Computed values

LDA (VWN) predicts that BN [F-43m] (remark: doubtful: it includes the strain energy of another functional's geometry) has an energy relative to the P63/mmc structure of -63.63 meV/atom.